a substrate-free ZrO$_{2}$ film 3 cation layers thick, cut parallel to the (001) plane of the tetragonal P42/nmc crystal (orientation given in the axes of a 3.6 × 3.6 × 5.2 Å cell, both faces clean) was studied in r²SCAN+rVV10 (remark: not checked against measurements), where its γ$_{surf}$ (mean of both faces) equals 1.60 J/m², its E$_{rel}$ (reference: bulk monoclinic P21/c) equals 920.6 meV per cation, its relative energy of the parent bulk polymorph, referenced to bulk monoclinic P21/c equals 60.9 meV per cation and its abs(E$_{vac}$(top face) − E$_{vac}$(bottom face)) equals 0.01 eV.
a free-standing (110) film of 6 cation layers cut from tetragonal (P42/nmc) HfO2 (indexed on a 3.6 × 3.6 × 5.2 Å cell, with 1 HF taken up on each face per 26 Å² cell) was studied in r²SCAN on r²SCAN+rVV10 geometries (remark: not checked against measurements; it may have no barrier to the lower form; only metastable), where its γ$_{surf}$ (mean of both faces, relative to the crystal and free HF at 0 K) equals 0.50 J/m² and its energy measured from the monoclinic (P21/c) bulk and a reservoir of free HF at 0 K equals 282.5 meV per cation.
Within HSE06 on r²SCAN+rVV10 geometries, a slab model of the orthorhombic Pbcn Hf$_{0.5}$Zr$_{0.5}$O$_{2}$ (100) surface (free-standing, 4 cation layers) (bare slab with cations ordered in alternating Hf and Zr planes, Miller indices for a 4.9 × 5.7 × 5.2 Å cell) (remark: not checked against measurements) is found to have a γ$_{surf}$ (mean of both faces) of 1.88 J/m², an E$_{rel}$ (reference: bulk monoclinic P21/c) of 953.6 meV per cation, a relative energy of the parent bulk polymorph, referenced to bulk monoclinic P21/c of 84.1 meV per cation and an abs(E$_{vac}$(top face) − E$_{vac}$(bottom face)) of 0.00 eV.